DFT results

Compound & Case & Method & Remark & Adsorption energy (negative if bound) [eV] \\
\hline
Ru(tmm)(CO)3 adsorbed on Ru(10-15) precovered with 11.8 H per nm² & 1.69 nm² cell, tmm: trimethylenemethane & r²SCAN+rVV10//rev-vdW-DF2 & the same calculation in rev-vdW-DF2 missed its lab check on clean surfaces; a ligand is bound by another atom than usual & -4.13 \\